Simulation summary

vacuum-separated HfO2 (010) slab containing 4 cation planes and constructed from the antipolar orthorhombic structure (space group Pbca), pristine surface, indexed using lattice parameters 10.0, 5.2 and 5.0 Å / HSE06 on r2SCAN+rVV10 geometries (remark: not checked against measurements) / energy of the parent bulk crystal relative to the bulk monoclinic (P21/c) phase: 57.8 meV per cation
polar o-phase (Pca21) ZrO2 (101) film with 8 layers of metal ions and vacuum on both sides, 1 by 2 cell, polar axis c, positive face gains 1 F⁻ and negative face has as many O swapped out for F per 74 Å² cell / r2SCAN+rVV10 (remark: not checked against measurements) / energy of the parent bulk crystal relative to the bulk monoclinic (P21/c) phase: 34.8 meV per cation / vacuum level (VL) offset of the +P face with respect to the −P face: -0.12 eV / change in ionization potential relative to the bare film (from the bulk VBM, averaged over both surfaces): 0.66 eV